Formula; System; Theory; Remark; Result
dehydrated surface of amorphous SiO₂ bearing strained, exposed Si centers and 1.4 free OH groups per square nanometer; AsH3 adsorbed, 1.45 nm² supercell; transition-state theory on HSE06-D3(BJ)//r2SCAN+rVV10; "not checked against measurements; one patch of a glass that a learned potential made; the slab has a lower form"; "activation energy for molecular desorption from the Arrhenius equation at 250 °C 0.38 eV; log10(k_des/s⁻¹) for molecular desorption at 150 °C 10.6; log10(k_des/s⁻¹) for molecular desorption at 250 °C 11.4; log10(k_des/s⁻¹) for molecular desorption at 350 °C 12.0; log10(k_des/s⁻¹) for molecular desorption at 450 °C 12.4"
Cu2O(100) with 5.6 bridging OH per nm² (a model of copper's native oxide); "tricarbonyl(trimethylenemethane)ruthenium adsorbed on a full inhibitor layer of 3-hexyne (bound by hexyne + H* → C6H11*; 2.8 per nm²), less one molecule per cell,, 1.43 nm² cell"; transition-state theory on rev-vdW-DF2//r2SCAN+rVV10; "not checked against measurements; with estimated vibrations"; "activation energy for molecular desorption from the Arrhenius equation at 250 °C 0.55 eV; log10(k_des/s⁻¹) for molecular desorption at 150 °C 11.0; log10(k_des/s⁻¹) for molecular desorption at 250 °C 12.3; log10(k_des/s⁻¹) for molecular desorption at 350 °C 13.1"
bare Ge(100), with buckled dimers (p(2×2)); SiCl4 adsorbed, 1.28 nm² cell; transition-state theory on r2SCAN+rVV10; -; "activation energy for molecular desorption from the Arrhenius equation at 250 °C 0.32 eV; log10(ν_des / s⁻¹) for desorption of the intact molecule at 250 °C 15.6; log10(k_des/s⁻¹) for molecular desorption at 150 °C 11.7; log10(k_des/s⁻¹) for molecular desorption at 250 °C 12.5; log10(k_des/s⁻¹) for molecular desorption at 350 °C 12.9"
clean (0001) surface of ruthenium; "methoxo(methyl)bis(methylcyclopentadienyl)hafnium adsorbed on a full inhibitor layer of aniline (bound by aniline → C6H6N* + ½ H2; 1.9 per nm²), less one molecule per cell,, 1.57 nm² supercell"; transition-state theory on r2SCAN+rVV10; "not checked against measurements; with estimated vibrations"; "activation energy for molecular desorption from the Arrhenius equation at 250 °C 1.89 eV; log10(ν_des / s⁻¹) for desorption of the intact molecule at 250 °C 21.4; log10(k_des/s⁻¹) for molecular desorption at 150 °C -1.2; log10(k_des/s⁻¹) for molecular desorption at 250 °C 3.2; log10(k_des/s⁻¹) for molecular desorption at 350 °C 6.1"
a-Si₃N₄ slab terminated by NH₂ (4.3 nm⁻²) and NH (4.3 nm⁻²); tetraisopropoxohafnium adsorbed, 2.33 nm² supercell; transition-state theory on rev-vdW-DF2//r2SCAN+rVV10; "not checked against measurements; one patch of a glass that a learned potential made; the slab has a lower form"; "activation energy for molecular desorption from the Arrhenius equation at 250 °C 1.61 eV; log10(k_des/s⁻¹) for molecular desorption at 150 °C 4.2; log10(k_des/s⁻¹) for molecular desorption at 250 °C 7.9; log10(k_des/s⁻¹) for molecular desorption at 350 °C 10.4; log10(k_des/s⁻¹) for molecular desorption at 450 °C 12.2"
clean (110) surface of molybdenum; "bis(ethylcyclopentadienyl)ruthenium adsorbed on a full inhibitor layer of acetylacetone (enol) (bound by Hacac → C5H7O2* + ½ H2; 3.3 per nm²), less one molecule per cell,, 1.54 nm² supercell"; transition-state theory on optB88-vdW//r2SCAN+rVV10; "not checked against measurements; with estimated vibrations"; "activation energy for molecular desorption from the Arrhenius equation at 250 °C 0.87 eV; log10(k_des/s⁻¹) for molecular desorption at 150 °C 7.9; log10(k_des/s⁻¹) for molecular desorption at 250 °C 9.9; log10(k_des/s⁻¹) for molecular desorption at 350 °C 11.2"
(110) face of tungsten with a half monolayer of atomic oxygen adsorbed in threefold hollow positions (2×1 periodicity); HfCl4 adsorbed, 1.13 nm² supercell; transition-state theory on r2SCAN+rVV10; not checked against measurements; "activation energy for molecular desorption from the Arrhenius equation at 250 °C 2.06 eV; log10(ν_des / s⁻¹) for desorption of the intact molecule at 250 °C 17.2; log10(k_des/s⁻¹) for molecular desorption at 150 °C -7.4; log10(k_des/s⁻¹) for molecular desorption at 250 °C -2.7; log10(k_des/s⁻¹) for molecular desorption at 350 °C 0.5; log10(k_des/s⁻¹) for molecular desorption at 450 °C 2.8"
non-crystalline HfO₂ with 6.7 surface OH groups per square nanometer; ZrCl4 adsorbed, 1.19 nm² supercell; transition-state theory on ωB97M-V//r2SCAN+rVV10; "not checked against measurements; includes a surface proton's move; one patch of a glass that a learned potential made"; "activation energy for molecular desorption from the Arrhenius equation at 250 °C 2.73 eV; log10(k_des/s⁻¹) for molecular desorption at 150 °C -13.6; log10(k_des/s⁻¹) for molecular desorption at 250 °C -7.4; log10(k_des/s⁻¹) for molecular desorption at 350 °C -3.2; log10(k_des/s⁻¹) for molecular desorption at 450 °C -0.2"